Ir(111), with a quarter layer of O in fcc hollows (2×2), Cl atom (bonded to Ir of the surface) of reacted GaCl3 (split into Cl2Ga (on Ir) and Cl (on Ir)), coverage 0.98 per nm² by PBEsol ΔSCF on r2SCAN+rVV10 geometries (remark: its lab check passed, but had no case like this; other products may be lower) => Cl 2p3/2 core-level binding energy (CLBE, Fermi-level reference, aligned to one measured peak) 197.02 eV
bare Cu(111), Cl atom (bonded to 3 Cu of the surface) of the adsorbed product of the step TaCl5 → TaCl4* + Cl*, coverage 1.14 per nm² by RPBE ΔSCF on r2SCAN+rVV10 geometries (remark: its lab check passed, but had no case like this; the product may have lower forms) => Cl 2p3/2 core-level binding energy (CLBE, Fermi-level reference, aligned to one measured peak) 198.35 eV
clean Si(111)(2×2), adatom–rest-atom model, Cl atom (in Cl3Zr; bonded to Zr; one of 3 alike) of reacted ZrCl4 (split into Cl3Zr (on Si) and Cl (on Si)), surface concentration Γ = 0.65 nm⁻² by PBEsol ΔSCF on r2SCAN+rVV10 geometries (remark: its lab check passed, but had no case like this; the real surface's full reconstruction is left out; other products may be lower) => Cl 2p3/2 core ionization energy (relative to the vacuum level of the surface with no adsorbate, calibrated using one experimental peak) 203.51 eV